Calculated properties

crystal  case  functional  remark  result
cyclo[C(CH2CH3)CH2CHCHCHCH] adsorbed on Mo(321)  -  RPBE//rev-vdW-DF2  the same calculation in rev-vdW-DF2 missed its lab check  E$_{f}$ (vs. CH$_{4}$(g), H$_{2}$(g)) 7.70 eV
pristine RuAl(110)  surface Ru atom (bonded to H, 6 Al and 4 Ru, and to C of the adsorbate; level with the adsorbate-free surface's top heavy atom; one of 4 alike) beside intact adsorbed Ta(NMe2)5, coverage 1.00 per nm²  PBEsol ΔSCF on r2SCAN+rVV10 geometries  its lab check passed, but had no case like this; at best metastable, as a reacted form is lower  E$_{B}$(Ru 3d5/2) − E$_{B}$(substrate Ru 3d5/2) -0.03 eV
Si(111), with one Cl on each top Si atom  etch step (*Si)3SiCl + MeOH(g) → (*Si)3Si(OCH3) + HCl(g) (MeOH replacing Cl), 1.15 nm² cell  transition-state theory on HSE06-D3(BJ)//r2SCAN+rVV10 with a CCSD(T) cluster correction  r2SCAN+rVV10 missed its lab check on barriers  log10 of the reaction rate per free site in s⁻¹ from the gas phase at 1 Torr and 25 °C -27.5; log10 of the reaction rate per free site in s⁻¹ from the gas phase at 1 Torr and 250 °C -15.4; log10 of the reaction rate per free site in s⁻¹ from the gas phase at 1 Torr and 600 °C -8.9; log10 k (k in s⁻¹, reaction from the adsorbed state, 25 °C) -19.5; log10 k (k in s⁻¹, reaction from the adsorbed state, 250 °C) -6.6
aqueous Si(OH)$_{2}$F-OSiH$_{3}$ + OH⁻ reaction (Si–O cleavage, SiO$_{2}$ cluster model)  no further explicit waters, etchant at 1 mol/L, associative path  PBE0-D3(BJ)/SMD//B3LYP-D4  this method missed its lab check; the change with temperature is unreliable; with so few waters the separated reactants lie too high, so the etchant seems too reactive  per-bond log10 TST rate (rate in s⁻¹) for 1 M etchant at T = 80 °C 4.1